| crystal | space group | method | remark | final-state energy EFS for H₂O dissociation (adjacent fragments, RPBE) [eV] |
|---|---|---|---|---|
| orthorhombic PdAu₉Ta₁₂N₁₀(010) surface | Pmm2 | RPBE | on the PdAu side of (010), O next to Pd, H to Au and Pd | 0.87 |